DFT results

1. Fr2MnI2Cl4 (I4/mmm): HSE06 (remark: doubtful: the cell and its end members may not have kept one structure) ΔE_mix vs. Fm-3m Fr2MnCl6 and Fm-3m Fr2MnI6 -32.30 meV atom⁻¹